Calculated properties

We ran rVV10 on Cu2 Hf1 Se3 in No. 11 and found that its bulk modulus is 34 GPa. When In1 La1 Te3 Zn1 in No. 11 is calculated with PET-MAD-S 1.6 (machine-learned potential), the bulk modulus is 19 GPa. We ran DFT-PBEsol on Al2 Ca3 Ge4 in No. 12 and found that its bulk modulus is 56 GPa. We ran PET-OMat-S (machine-learned potential) on Zr3PtPd2Al3 in P-62m (remark: doubtful: it relaxed to a cell whose proportions differ from the given one's by over 8%) and found that its bulk modulus is 138 GPa. When Zr2MoGe2 in P4/mbm is calculated with PET-OMat-S (machine-learned potential), the bulk modulus is 147 GPa. We ran DFT-PBEsol on Ge1 Ni1 Ru3 Si2 Zr2 in No. 38 and found that its bulk modulus is 205 GPa. When Bi6 La1 Y5 in No. 12 is calculated with DFT-PBEsol, the bulk modulus is 58 GPa. When Sc4Cu4Al4InSn3 in Immm is calculated with MACE-MPA-0 (machine-learned potential), the bulk modulus is 82 GPa. We ran DFT-PBEsol on Y4Rh2Au in R-3m and found that its bulk modulus is 90 GPa. We ran PET-MAD-S 1.6 (machine-learned potential) on MgRuGa in Amm2 and found that its bulk modulus is 121 GPa. We ran PET-OMat-S (machine-learned potential) on NbRu2NiAl2 in Amm2 and found that its bulk modulus is 195 GPa. We ran PET-OMat-S (machine-learned potential) on Al1 Co1 Mo1 Ti3 in No. 38 and found that its bulk modulus is 137 GPa. We ran DFT-PBEsol on Mg2 O7 V2 in No. 12 and found that its bulk modulus is 111 GPa. When Hf1 Nb1 O8 Ta2 in No. 47 is calculated with SevenNet-0 (machine-learned potential), the bulk modulus is 199 GPa. When BaS3 in Aea2 is calculated with DFT-PBEsol, the bulk modulus is 30 GPa. When Be1 Cd1 Se1 Te3 Zn2 in No. 8 is calculated with DFT-PBEsol, the bulk modulus is 51 GPa.